DFT results

- monoclinic Zr<sub>2</sub>P<sub>3</sub>NO<sub>13</sub> (Cc, monoclinic): r²SCAN density ρ 3.10 g/cc, decomposition energy ΔE<sub>d</sub> (compound minus competing phases) 21 meV per atom, cohesive energy per atom 5.89 eV/atom
- monoclinic Ba<sub>2</sub>PF (P2<sub>1</sub>/c, monoclinic): r²SCAN density ρ 4.58 g/cc, decomposition energy ΔE<sub>d</sub> (compound minus competing phases) 2 meV per atom, cohesive energy per atom 4.43 eV/atom
- Hf6N5 (P63/mcm): r²SCAN density ρ 13.42 g/cc, cohesive energy per atom 7.18 eV/atom, DOS(E<sub>F</sub>) 0.256 per eV per atom
- IrIBr2 (C2/m), no spin: r2SCAN+rVV10 density ρ 6.97 g/cc, cohesive energy per atom 3.31 eV/atom
- triclinic TiSi<sub>2</sub>O<sub>5</sub> (P-1, triclinic): r2SCAN+U density ρ 2.88 g/cc, decomposition energy ΔE<sub>d</sub> (compound minus competing phases) 68 meV per atom
- monoclinic Al<sub>2</sub>NbTi<sub>2</sub> (P2<sub>1</sub>/m, monoclinic): r²SCAN density ρ 4.89 g/cc, decomposition energy ΔE<sub>d</sub> (compound minus competing phases) 16 meV per atom, cohesive energy per atom 4.98 eV/atom, DOS(E<sub>F</sub>) 0.44 per eV per atom
- monoclinic Sc<sub>4</sub>Si (C2/c, monoclinic): r²SCAN density ρ 3.11 g/cc, decomposition energy ΔE<sub>d</sub> (compound minus competing phases) 50 meV per atom, cohesive energy per atom 4.54 eV/atom, DOS(E<sub>F</sub>) 0.79 per eV per atom
- HfRuTaO7 (Cc): r2SCAN+rVV10 density ρ 8.16 g/cc, cohesive energy per atom 6.75 eV/atom
- triclinic Ga<sub>2</sub>B (P-1, triclinic): r²SCAN density ρ 5.23 g/cc, decomposition energy ΔE<sub>d</sub> (compound minus competing phases) 86 meV per atom, cohesive energy per atom 3.87 eV/atom, DOS(E<sub>F</sub>) 0.19 per eV per atom
- Pt4Si (Pmma): r²SCAN density ρ 17.44 g/cc, decomposition energy ΔE<sub>d</sub> (compound minus competing phases) 1 meV per atom, cohesive energy per atom 5.96 eV/atom, DOS(E<sub>F</sub>) 0.61 per eV per atom
- Al2BiSb (R-3m): r2SCAN+rVV10 density ρ 5.15 g/cc, decomposition energy ΔE<sub>d</sub> (compound minus competing phases) 106 meV per atom, cohesive energy per atom 3.22 eV/atom
- tetragonal GaSi<sub>2</sub>Sb (P-42<sub>1</sub>m, tetragonal): r2SCAN+rVV10 density ρ 4.30 g/cc, decomposition energy ΔE<sub>d</sub> (compound minus competing phases) 76 meV per atom, cohesive energy per atom 3.89 eV/atom, DOS(E<sub>F</sub>) 0.02 per eV per atom